tetragonal SrIrCuSi₂ (I4̄m2) was studied in r²SCAN, where its Sr-site Vzz equals -2.82 ×10²¹ V/m², its Sr-site field-gradient asymmetry parameter equals 0.00, its magnitude of the Sr quadrupole coupling constant equals 20.8 MHz, its highest Sr NQR frequency equals 3.47 MHz, its Cu-site Vzz equals 2.51 ×10²¹ V/m² and its Cu-site field-gradient asymmetry parameter equals 0.00. Within r²SCAN, orthorhombic Cu₆Zn₆Sn (Immm) is found to have a Sn-site Vzz of 2.66 ×10²¹ V/m² and a Sn-site field-gradient asymmetry parameter of 0.27. Within r²SCAN, orthorhombic Sc₆Ga₅Al (Immm) is found to have an Al-site Vzz of -0.18 ×10²¹ V/m², an Al-site field-gradient asymmetry parameter of 0.03, a magnitude of the Al quadrupole coupling constant of 0.629 MHz and a highest Al NQR frequency of 0.189 MHz. Within r²SCAN+rVV10, orthorhombic SrGdCuSe₃ (Pnma) is found to have a Sr-site Vzz of -1.94 ×10²¹ V/m², a Sr-site field-gradient asymmetry parameter of 0.56, a magnitude of the Sr quadrupole coupling constant of 14.3 MHz, a highest Sr NQR frequency of 2.32 MHz, a Gd-site Vzz of -1.32 ×10²¹ V/m² and a Gd-site field-gradient asymmetry parameter of 0.46. Within r²SCAN, tetragonal ordered YGa₀.₂Al₀.₈ (P4/mmm) is found to have a Ga-site Vzz of 0.23 ×10²¹ V/m², a Ga-site field-gradient asymmetry parameter of 0.00, a magnitude of the Ga quadrupole coupling constant of 0.950 MHz and a highest Ga NQR frequency of 0.475 MHz. Within r²SCAN, orthorhombic Y₂TiPt₂In₃ (Amm2) is found to have an Y-site Vzz of 6.38 ×10²¹ V/m², an Y-site field-gradient asymmetry parameter of 0.85, a Ti-site Vzz of 3.29 ×10²¹ V/m², a Ti-site field-gradient asymmetry parameter of 0.39, a magnitude of the Ti quadrupole coupling constant of 19.6 MHz and a highest Ti NQR frequency of 4.14 MHz. Within r²SCAN+rVV10, hexagonal SrPdTe (P6₃/mmc) is found to have a Sr-site Vzz of -0.073 ×10²¹ V/m², a Sr-site field-gradient asymmetry parameter of 0.00, a magnitude of the Sr quadrupole coupling constant of 0.538 MHz, a highest Sr NQR frequency of 0.090 MHz, a Te-site Vzz of -16.4 ×10²¹ V/m² and a Te-site field-gradient asymmetry parameter of 0.00. orthorhombic ZrTi₂Bi (Cmcm) was studied in r²SCAN, where its Zr-site Vzz equals -3.26 ×10²¹ V/m², its Zr-site field-gradient asymmetry parameter equals 0.01, its magnitude of the Zr quadrupole coupling constant equals 13.9 MHz, its highest Zr NQR frequency equals 4.16 MHz, its Bi-site Vzz equals 6.14 ×10²¹ V/m² and its Bi-site field-gradient asymmetry parameter equals 0.04.